Simulation summary

Q: What does HSE06 on r2SCAN geometries give for an In atom (bonded to 5 O at 2.06 to 2.18 Å) in low-density a-InGaZnO₄ (ρ = 5.53 g/cm³) (pristine, quenched model 8) (remark: such values missed their lab check, which had only other elements; a learned potential made the glass)?
A: The ¹¹⁵In NQCC (C_Q) is -203 MHz.

Q: What does HSE06 on r2SCAN geometries give for an In atom (bonded to 6 O at 2.09 to 2.34 Å) in amorphous In-Ga-Zn oxide (In:Ga:Zn = 2:1:1) (defect-free, quenched sample 3) (remark: such values missed their lab check, which had only other elements; a learned potential made the glass)?
A: The ¹¹⁵In NQCC (C_Q) is -268 MHz.

Task: estimate the DFT (r2SCAN) result for an In atom (neighbours O at 2.04, 2.07, 2.12, 2.17 and 2.18 Å; nearest metal Zn at 2.98 Å; 2.54 Å from the defect) at interstitial H (charge +1; as a hydroxyl; nearest metals Ga at 2.5 Å, In at 2.5 Å, In at 2.5 Å, Zn at 2.7 Å and In at 3.3 Å) in a-InGaZnO (In:Ga:Zn = 4:1:1) (remark: such values missed their lab check, which had only other elements; a learned potential made the glass).
Answer: ¹¹⁵In NQCC (C_Q) -79 MHz and EFG asymmetry parameter η 0.67

Q: What does LAK on r2SCAN geometries give for an In atom (bonded to 5 O and 1 H; to 5 O without the defect; 2.26 Å from the defect) at an O vacancy holding two H (charge 0; as two H on metals; the missing O was bonded to 4 In; nearest metals In at 2.1 Å, In at 2.2 Å, In at 2.6 Å, In at 2.6 Å and In at 3.3 Å) in a-InGaZnO (In:Ga:Zn = 4:2:3) (remark: such values missed their lab check, which had only other elements; a learned potential made the glass)?
A: The ¹¹⁵In NQCC (C_Q) is -363 MHz.

Q: What does LAK on r2SCAN geometries give for an In atom (bonded to 6 O; 3.91 Å from the defect) at interstitial H (charge -1; as a hydroxyl; nearest metals In at 2.7 Å, In at 2.8 Å, In at 2.9 Å, In at 3.0 Å and In at 3.1 Å) in amorphous In₂O₃ (remark: such values missed their lab check, which had only other elements; a learned potential made the glass; it may ionize in a larger cell; metals trap two of the electrons, and in HSE06 such forms are almost never as stable as charge +1)?
A: The ¹¹⁵In NQCC (C_Q) is 126 MHz.

Q: What does DFT (r2SCAN) give for an In atom (bonded to 5 O; 3.82 Å from the defect) at interstitial H (charge +1; as a hydroxyl; nearest metals Ga at 2.3 Å, Zn at 2.4 Å, Ga at 2.7 Å, Zn at 2.9 Å and Ga at 3.6 Å) in amorphous In-Ga-Zn oxide (In:Ga:Zn = 1:1:2) (remark: such values missed their lab check, which had only other elements; a learned potential made the glass)?
A: The ¹¹⁵In NQCC (C_Q) is -313 MHz and the EFG asymmetry parameter η is 0.36.

Task: estimate the DFT (r2SCAN) result for an In atom (bonded to 5 O; 3.34 Å from the defect) at an O vacancy (charge 0; the missing O was bonded to 2 In and 2 Zn; nearest metals In at 1.4 Å, Zn at 1.8 Å, Zn at 2.6 Å, In at 2.6 Å and Zn at 3.1 Å) in a-InGaZnO (In:Ga:Zn = 5:1:3) (remark: such values missed their lab check, which had only other elements; a learned potential made the glass).
Answer: ¹¹⁵In NQCC (C_Q) 218 MHz and EFG asymmetry parameter η 0.88

Task: estimate the LAK on r2SCAN geometries result for an In atom (bonded to 5 O; to 6 O without the defect; 2.33 Å from the defect) at an O vacancy (charge 0; the missing O was bonded to 3 In and 1 Ga; nearest metals In at 1.4 Å, Ga at 2.1 Å, In at 2.3 Å, In at 2.6 Å and Zn at 3.3 Å) in a-InGaZnO (In:Ga:Zn = 3:2:1) (remark: such values missed their lab check, which had only other elements; a learned potential made the glass; it may ionize in a larger cell).
Answer: ¹¹⁵In NQCC (C_Q) 198 MHz